Calculated properties

DFT-r2SCAN gives Ti3GaH (space group Pm-3m) a density of 5.43 g/cm³, an energy above competing phases of -4 meV/atom, a cohesive energy of 4.30 eV/atom and a states at Fermi level of 0.77 per eV per atom.
DFT-r2SCAN predicts that Se_i in alpha-lead dioxide (space group Pbcn) has a volume that one added Se atom takes up of 51.8 Å³ and a change of the cell's net moment with one Se atom added of 0.00 μB.
DFT-r2SCAN predicts that wolframite-type magnesium tungstate (space group P2/c) has an energy of formation of -2.67 eV per atom. Experimentally, it has a formation enthalpy of -1515.9 kJ/mol (monoclinic, 298.15 K).
DFT-r2SCAN predicts that the LaPt3Ga2 (21-32) surface (space group P6/mmm) has a surface energy of 1.25 J/m².